Calculations on the reaction GeH4(g) + Cl* → GeH3* + HCl(g) (exchange with a surface group; the two bonds swap partners) at a surface Si atom on chlorine-terminated Si(111) surface (1.15 nm² supercell) with RPBE//r2SCAN+rVV10 (remark: not checked against measurements) yield an activation energy from the adsorbed state of 3.92 eV, a transition-state energy relative to the separated reactants of 3.99 eV, a reverse energy barrier from the product state before desorption of 3.28 eV and an overall barrier height including desorption, max(E_j − E_i) over all states i and later states j of 3.99 eV. With rev-vdW-DF2//r2SCAN+rVV10, we obtain for the etch step (*O)2Si(CH3)2 + HF(g) + HF(g) → (*O)SiF(CH3)2 + *OH + HF(g) (HF breaking the Si-O back bond, with a second HF as the proton's relay) on SiO2 (amorphous, Si-CH3 coverage 4.1 nm⁻²) (Si site, starting coordination 2 O (1.64, 1.65 Å) + 2 C (1.84, 1.85 Å), rupture of the 1.65 Å bond, lateral cell area 1.45 nm²) (remark: r2SCAN+rVV10 missed its lab check on barriers; may include the release of crowding strain; one patch of a glass that a learned potential made; one site of one small amorphous model) an activation energy from the adsorbed state of 0.98 eV, a transition-state energy relative to the separated reactants of 0.11 eV, a backward activation energy E_a,b (adsorbed products as reference) of 0.94 eV and a maximum energy increase from any state to any later state along the reaction path, counting desorption of 0.98 eV.